DFT results

Within PBEsol, N_S-Nb_Mo in 2H-MoS2 (P63/mmc, #194) (2H polytype, at the measured lattice, charge -1, Cs symmetry, local vibrational mode: the 2nd highest of 4) is found to have a ν_harm of 571 1/cm.

Within RPBE at r2SCAN's lattice, F on O's site next to Si on Y's site in cubic Y2O3 (Ia-3) (charge 0, C1 symmetry, local vibrational mode: the 2nd highest of 3) (remark: its lab check passed, but had no case like this) is found to have a ν_harm of 733 1/cm.